Calculated properties

SevenNet-0 (machine-learned potential) predicts that Ba$_3$InO in #221 has a shear modulus (Hill average) of 15.17 GPa, a Young's modulus (Hill average) of 40.62 GPa, an elastic constant C11 of 61.75 GPa, an elastic constant C12 of 32.19 GPa, an elastic constant C44 of 15.43 GPa and a Poisson's ratio (Hill average) of 0.339.
DFT (PBEsol) gives PbGe$_3$ in #115 a density of states within about 0.2 eV of the Fermi level of 0.124 states/eV per atom, a shear modulus (Hill average) of 27.12 GPa, a Young's modulus (Hill average) of 69.20 GPa, an elastic constant C11 of 88.79 GPa, an elastic constant C12 of 27.07 GPa and an elastic constant C13 of 38.34 GPa.
AM05 predicts that ordered MgSe$_{0.5}$Te$_{0.5}$ in #166 has a calculated band gap of 0.5 eV.
DFT (PBEsol) predicts that zircon-type LuVO$_4$ in #141 (+1.6% biaxial strain in the (001) plane) has a lowest optical phonon at the zone centre (negative if imaginary) of 102.3 cm⁻¹.
PET-MAD-S 1.6 (machine-learned potential) predicts that Nb$_6$Al$_2$InC$_3$ in #8 has a shear modulus (Hill average) of 98.31 GPa, a Young's modulus (Hill average) of 247.1 GPa, a highest zone-centre vibration of the computed cell of 618.4 cm⁻¹, an energy of mixing from Nb2InC and Nb2AlC in the R3m structure of 5.503 meV/atom, a Poisson's ratio (Hill average) of 0.257 and a longitudinal speed of sound in a polycrystal of 6.525 km/s.
PET-OMat-S (machine-learned potential) predicts that YInGa$_2$N$_4$ in #156 has an elastic constant C44 of 35.02 GPa, a Poisson's ratio (Hill average) of 0.317, a longitudinal speed of sound in a polycrystal of 5.852 km/s, a transverse speed of sound in a polycrystal of 3.028 km/s and an elastic Debye temperature of 413.9 K.
Experimentally, CaWO4 (I41/a) has an electronic permittivity of 3.65 (scheelite, in the basal plane), a refractive index of 1.94 (at 420 nm) and a size of the birefringence of 0.016 (scheelite, at 589 nm, natural). DFT (PBEsol) predicts that tetragonal CaWO$_4$ has a mean electronic relative permittivity of 3.962, a long-wavelength refractive index (mean over directions) of 1.990 and a birefringence (extraordinary less ordinary index) of 0.024.
rev-vdW-DF2 gives Sn$_2$PtSe$_6$ in #162 (+1.5% biaxial strain in the (0001) plane) a volume of 26 Å³/atom.